Crystal & Symmetry & Functional & Energy of the self-trapped hole level above the valence band maximum [eV] & Hole self-trapping energy [eV] \\
\hline
Ba$_{2}$ZnS$_{3}$ & Pnma & r2SCAN+rVV10 & 0.44 & 0.07 \\
P$_{4}$O$_{9}$ (tetraphosphorus nonaoxide) & R-3c & r2SCAN+rVV10 & 1.85 & 0.741 \\
monoclinic BiAlB$_2$O$_6$ & #5 & r2SCAN & 2.42 & 0.852 \\
clinopyroxene ZnSiO3 & C2/c & r2SCAN & 1.96 & 0.601 \\